Calculated properties

RuLiO3 in R3c
functional: DFT-HSE06
magnetic moment: 0.0 μB/atom

Zr4Mg24Li in I-43m
functional: DFT-r2SCAN
computed band gap: 0.0 eV